## orthorhombic Ba2ScO3 in #71, under uniaxial strain of +1.5% in the [001] direction
MACE-MPA-0 (machine-learned potential) results
lowest Γ-point phonon frequency excluding acoustic modes (imaginary reported as negative): 70.10 cm-1

## Ca2Zn2OSe2F2 in I4/mmm
SevenNet-l3i5 (machine-learned potential) results
lowest Γ-point phonon frequency excluding acoustic modes (imaginary reported as negative): -76.64 cm-1

## cubic Ba2InBiO6 in #225
MACE-MPA-0+D3(BJ) (machine-learned potential) results
lowest Γ-point phonon frequency excluding acoustic modes (imaginary reported as negative): -108.6 cm-1

## tetragonal Al4PAs2Sb in #82
PET-OMAD-S (machine-learned potential) results
lowest Γ-point phonon frequency excluding acoustic modes (imaginary reported as negative): 86.67 cm-1
mean κ_lat (T = 300 K): 28.25 W/mK
lattice thermal conductivity perpendicular to the c axis at room temperature: 29.87 W/mK
c-axis κ_lat at room temperature: 25.00 W/mK
isotropic average of the lattice thermal conductivity tensor at room temperature in the absence of isotopic disorder: 28.61 W/mK